DFT results

Al4P3As in Amm2, no. 38 was studied in PBE, where its effective mass of electrons equals 0.31 mₑ.
A sheet of LiBiBr4 was studied in GLLB-SC, where its effective mass of electrons equals 0.43 mₑ.